Computed values

optB88-vdW gives the (100) tetragonal Nb<sub>3</sub>Ge<sub>2</sub> surface [No. 127] (13.6-Å-thick slab) a vacuum work function of 4.5 eV.
HSE06 gives the point defect Zr<sub>Y</sub> (16-fold site) in monoclinic Y<sub>3</sub>Cu<sub>7</sub>Zn<sub>2</sub> [No. 12] (sublattice concentration 1/9) (remark: doubtful: it includes the strain energy of another functional's geometry) a substitution energy of 0.6 eV.
PBEsol gives tetragonal Fe<sub>9</sub>Se<sub>2</sub>S<sub>6</sub> [No. 139] (remark: doubtful: the cell and its end members may not have kept one structure) an excess enthalpy over a mechanical mixture of Fm-3m Fe<sub>9</sub>Se<sub>8</sub> and Fm-3m Fe<sub>9</sub>S<sub>8</sub> of -0.534 meV atom⁻¹.
r2SCAN+SOC gives tetragonal HfZrMoZn [No. 99] a mean density of states in a window of roughly ±0.4 eV centred on E<sub>F</sub> of 0.824 states/eV per atom.
HSE06 predicts that the (100) orthorhombic CaPdBi surface [No. 62] (14.8-Å-thick slab) has a mean density of states in a window of roughly ±0.2 eV centred on E<sub>F</sub> of 0.339 states/eV per atom.
vdW-DF predicts that the (101) tetragonal CaCl<sub>2</sub> surface (10.4-Å-thick slab) has an ionization potential (IP) of 7.1 eV.
HSE06 gives a slab cut parallel to the (10-11) plane of ZrB<sub>2</sub> (ca. 13 Å thick, outermost zirconium exchanged for hafnium) a vacuum work function of 4.4 eV.
PBEsol predicts that Cu5CoPt2Ni6 [Cm] (remark: doubtful: the cell and its end members may not have kept one structure) has an excess enthalpy over a mechanical mixture of Cm Cu<sub>5</sub>Co<sub>3</sub>Ni<sub>6</sub> and Cm Cu<sub>5</sub>Pt<sub>3</sub>Ni<sub>6</sub> of 10.03 meV atom⁻¹.